DFT results

a single In adatom on Si(111), with one F on each top Si atom by r²SCAN+rVV10 (remark: may depend on the cell and k-mesh; an idealized termination) -> distance to the nearest F atom (at the easiest hop's saddle) 2.42 Å, height above the clean surface's outermost atom (at the easiest hop's saddle) 1.53 Å, magnitude of its Hirshfeld spin moment (at the easiest hop's saddle) 0.00 μB